copper indium ditelluride (CuInTe2) (Pmn2_1) by r²SCAN => formation energy -0.32 eV per atom [measured: CuInTe2 (I-42d): formation enthalpy -107.1 kJ/mol]
Ga3AuSc2 (P3m1) by DFT-LDA (remark: doubtful: it includes the strain energy of another functional's geometry) => formation energy -0.74 eV per atom
Ag5Sc (P4/mmm) by DFT-LDA (remark: doubtful: it includes the strain energy of another functional's geometry) => formation energy -0.09 eV per atom
ZnPd2Sc3 (P4/mmm) by vdW-DF3-opt1 => formation energy -0.77 eV per atom
Zn2PS4 (I-42m) by GGA-PBEsol => formation energy -0.38 eV per atom
Hg2CdMgSe4 (Pm) by DFT-LDA => formation energy -0.52 eV per atom
RhNiMo2 (Pmm2) by r²SCAN => formation energy -0.07 eV per atom
AgAsSe (Pnma) by HSE (remark: doubtful: it includes the strain energy of another functional's geometry) => formation energy -0.13 eV per atom